Calculated properties

PBEsol ΔSCF on r2SCAN+rVV10 geometries gives an F atom (bonded to 3 Ru of the surface) of reacted CF (split into CO (with O from the slab, on Ru) and F (on Ru)) on Ru(0001)-(2×2) with 0.25 ML of O in hcp sites (surface coverage 0.99 nm⁻²) (remark: not checked against measurements; other products may be lower) a chemical shift of the fluorine 1s binding energy relative to fluorine bonded to hydrogen in HF vapour, corrected by adding the work function of the adsorbate-free surface of -5.81 eV. HSE06 ΔSCF on r2SCAN geometries predicts that a F–F defect pair (F_O–F_O) in α-Al2O3 (charge 0, atom: F with 2 Al at 1.74 to 1.82 Å, part of the defect) (remark: such values missed their lab check, which had only other elements) has a F 1s core-level shift with respect to F_O in the +1 charge state of -2.07 eV. r2SCAN ΔSCF predicts that a F–F defect pair (F_C–F_i) in 4H-SiC (4H polytype, charge +2, on the C site with 4 Si at 1.89 Å, atom: F with 2 Si at 1.76 to 1.80 Å and 1 F at 2.03 Å, part of the defect) (remark: such values missed their lab check, which had only other elements) has a F 1s core-level shift with respect to F_C in the +1 charge state of 0.56 eV, a F 1s initial-state CLS vs. F_C (q = +1) of 0.24 eV and a final-state contribution to the F 1s core-level shift relative to F on the C site in charge state +1 of 0.32 eV. PBEsol ΔSCF on r2SCAN+rVV10 geometries gives an F atom (bonded to Zr of the surface) of reacted hexafluorobutadiene (split into C4F4 (on O and Zr) and 2 × F (on Zr)) on clean (-111)-oriented monoclinic ZrO2 surface (surface coverage 0.75 nm⁻²) (remark: not checked against measurements; other products may be lower) a ΔBE(F 1s) vs. F bonded to C at 1.31 Å in C4F6(g) of -5.89 eV. RPBE ΔSCF on r2SCAN+rVV10 geometries gives an F atom (bonded to Mo; one of 4 alike) of intact adsorbed MoF6 on Ir(111), with a quarter layer of O in fcc hollows (2×2) (coverage 0.98 per nm²) (remark: not checked against measurements; partly dissociated, with a bond stretched by over 18%; a bond of the surface opens) a chemical shift of the fluorine 1s binding energy relative to fluorine bonded to molybdenum in MoF6 vapour, corrected by adding the work function of the adsorbate-free surface of -4.43 eV. PBEsol ΔSCF on r2SCAN+rVV10 geometries gives an F atom (bonded to Mo, and to In of the surface; one of 2 alike) of intact adsorbed MoF6 on amorphous InGaZnO4 surface at a coverage of 6.9 OH per nm² (surface coverage 0.86 nm⁻²) (remark: not checked against measurements; one small patch, and a learned potential made the glass; the surface is metastable, as it has a lower form; at best metastable, as a reacted form is lower; a bond of the surface opens) a F 1s core-level shift (CLS) from the line of F bound to Mo in gas-phase MoF6 of -3.79 eV. r2SCAN ΔSCF on r2SCAN+rVV10 geometries gives an F atom (in C4F5; bonded to C; F-C 1.37 Å; one of 3 alike) of reacted hexafluorobutadiene (split into C4F5 (on N) and F (on Si)) on amorphous Si3N4 with 4.3 NH2 and 4.3 NH per nm² (coverage 0.86 per nm²) (remark: not checked against measurements; one small patch, and a learned potential made the glass; the surface is metastable, as it has a lower form; other products may be lower; less sure, as electrons probably drifted into a level that the hole pulls down) a ΔBE(F 1s) vs. F bonded to C at 1.35 Å in C4F6(g) of -2.74 eV and a final-state (screening) part of the F 1s shift (relative to F bonded to C in gaseous C4F6, 1.35 Å from its heavy neighbour) of -1.34 eV. PBEsol ΔSCF on r2SCAN+rVV10 geometries predicts that an F atom (in C4F6; bonded to C; F-C 1.31 Å; one of 3 alike) of reacted hexafluorobutadiene (turned into C5H3F6 (with CH3 from the slab, on Si)) on TMS-functionalized α-cristobalite SiO2(101) with 2.4 O-TMS and 2.4 OH per nm² (surface coverage 0.61 nm⁻²) (remark: not checked against measurements; one of several forms of this termination; other products may be lower) has a ΔBE(F 1s) vs. F bonded to C at 1.31 Å in C4F6(g) of -1.74 eV. PBEsol ΔSCF on r2SCAN+rVV10 geometries predicts that an F atom (bonded to Cl) of intact adsorbed ClF3 on hydroxylated monoclinic HfO2 (-111) facet with 2.3 terminal OH and 2.3 μ-OH groups per nm² (surface coverage 0.76 nm⁻²) (remark: not checked against measurements; partly dissociated, with a bond stretched by over 18%; at best metastable, as a reacted form is lower; less sure, as electrons probably drifted into a level that the hole pulls down) has a ΔBE(F 1s) vs. F bonded to Cl at 1.61 Å in ClF3(g) of -5.47 eV. r2SCAN ΔSCF gives N on Ge's site next to interstitial F in diamond-cubic Ge (Fd-3m) (at the measured lattice, charge 0, atom: F with 1 Ge at 1.80 Å, part of the defect) (remark: such values missed their lab check, which had only other elements; one k-point can split like atoms by about 0.3 eV) a F 1s core-level binding energy shift relative to interstitial F in charge state -1 of 2.19 eV, an initial-state term of ΔE_B(F 1s) (reference: interstitial F, defect charge -1) of 1.67 eV and a final-state component of the F 1s CLS (vs. F_i with q = -1) of 0.52 eV. PBEsol ΔSCF on r2SCAN+rVV10 geometries predicts that an F atom (in F4S, which has no bond to the surface; bonded to S; one of 2 alike) of reacted SF6 (split into F4S (with no bond to the surface) and 2 × F (on Si)) on (2×1)-reconstructed Si(100) surface with one Si–OH and one Si–H per dimer, all Si–OH on the same side of the row (surface coverage 0.85 nm⁻²) (remark: not checked against measurements; other products may be lower; less sure, as electrons probably drifted into a level that the hole pulls down) has a F 1s core-level shift (CLS) from the line of F bound to S in gas-phase SF6 of -2.29 eV. r2SCAN ΔSCF on r2SCAN+rVV10 geometries predicts that an F atom (bonded to Mo; 3.9 Å above the adsorbate-free surface's top heavy atom) of intact adsorbed MoF6 on clean TiN(100) slab (surface coverage 0.86 nm⁻²) (remark: not checked against measurements) has a chemical shift of the fluorine 1s binding energy relative to fluorine bonded to molybdenum in MoF6 vapour, corrected by adding the work function of the adsorbate-free surface of -7.69 eV, an initial-state contribution to the F 1s core-level shift relative to F bonded to Mo in gas-phase MoF6, with the work function of the adsorbate-free surface added of -5.20 eV and a final-state component ΔE_final of the F 1s shift from F bonded to Mo in MoF6 gas, after addition of the work function of the surface without adsorbate of -2.49 eV.